peroxide-type STH defect (q = +2) in a-InGaZnO$_{4}$ (low density, 5.53 g cm⁻³), on atoms up to a few Å from an O site at the VB top, whose original bonds measured 1.92, 1.93 and 2.03 Å to Zn and 2.13 Å to In by r²SCAN (remark: a learned potential made the glass; not checked against measurements, and a related check on crystals missed; one site in one model; the holes would rather be in the valence band) → (0/2+) defect level below the bottom of the conduction band 1.76 eV, (0/2+) defect level above the top of the valence band -0.40 eV